Simulation summary

Calculations on the (101) tetragonal AgMg2GaTe4 surface in I-42m with r2SCAN+rVV10 yield a surface energy γ of 0.51 J/m2. With DFT (r2SCAN), we obtain for the (130) tetragonal Ti3P surface in P4_2/n a surface energy γ of 2.20 J/m2. Calculations on the (310) cubic Ag3Bi4O12 surface in Im-3 with r2SCAN+rVV10 yield a surface energy γ of 0.97 J/m2. Calculations on the (11-1) surface of YAl3N4 in Cm with DFT (r2SCAN) yield a surface energy γ of 1.44 J/m2. With r2SCAN+rVV10, we obtain for the (101) tetragonal YAgTe2 surface in P-42_1m a surface energy γ of 0.61 J/m2. With DFT (r2SCAN), we obtain for the (10-10) hexagonal ThMnCo4 surface in P-6m2 a surface energy γ of 1.83 J/m2. With DFT (r2SCAN), we obtain for the (01-18) rhombohedral ScPd4Al3 surface in R-3m a surface energy γ of 1.29 J/m2. With DFT (r2SCAN), we obtain for the (101) orthorhombic CuPtO2 surface in Pmmm a surface energy γ of 0.77 J/m2. Calculations on the (111) monoclinic HfZrO4 surface in P2_1 with DFT (r2SCAN) (remark: may be polar) yield a surface energy γ of 1.59 J/m2. With r2SCAN+rVV10, we obtain for the (20-1) monoclinic Ag2Ga2TeSe3 surface in C2 a surface energy γ of 0.46 J/m2. Calculations on the (101) tetragonal BaPd2O4 surface in I4_1/a with DFT (r2SCAN) yield a surface energy γ of 1.07 J/m2. With DFT (r2SCAN), we obtain for the (100) surface of MgHg4Te5 in I-4 a surface energy γ of 0.14 J/m2. Calculations on the (310) cubic V3Ni surface in Pm-3n with DFT (r2SCAN) yield a surface energy γ of 2.92 J/m2. With DFT (r2SCAN), we obtain for the (411) tetragonal Ru4Rh5 surface in I4/mmm a surface energy γ of 2.78 J/m2. Calculations on the (102) orthorhombic NaMg4Ga surface in Pmma with DFT (r2SCAN) yield a surface energy γ of 0.56 J/m2. With r2SCAN+rVV10, we obtain for the (10-1) surface of Cu2ZnSnTe3Se in Cm a surface energy γ of 0.50 J/m2. With r2SCAN+rVV10, we obtain for the (114) tetragonal Hg2GeSiAs4 surface in I-4 a surface energy γ of 0.67 J/m2. Calculations on the (10-2) monoclinic K6Co2O7 surface in P2_1/c with r2SCAN+U yield a surface energy γ of 0.35 J/m2. With DFT (r2SCAN), we obtain for the (11-2) surface of SrCoRuO5 in C2/c (remark: perhaps lowered by a distortion) a surface energy γ of 0.87 J/m2. Calculations on the (101) tetragonal Zn2GeSe4 surface in I-4 with DFT (r2SCAN) (remark: may be polar) yield a surface energy γ of 0.62 J/m2. Calculations on the (311) orthorhombic Zr2Ga3 surface in Fdd2 with r2SCAN+rVV10 yield a surface energy γ of 2.01 J/m2. Calculations on the (112) monoclinic Sr3Mg7Ga4 surface in C2/m with DFT (r2SCAN) yield a surface energy γ of 0.74 J/m2. With DFT (r2SCAN), we obtain for the (213) tetragonal Nb4MoMn surface in P4/mmm (non-spin-polarized) a surface energy γ of 2.79 J/m2. With DFT (r2SCAN), we obtain for the (10-11) epsilon-TiO surface a surface energy γ of 1.73 J/m2.